First-principles data

Formula  Case  Method  Zero-point energy E_ZP [eV]
gaseous MoHCl2  name: dichlorohydridomolybdenum  ωB97X-D3(BJ)  0.222
gaseous Zn(iPr)⁺  singlet, cation of: isopropylzinc  ωB97X-D3(BJ)  2.535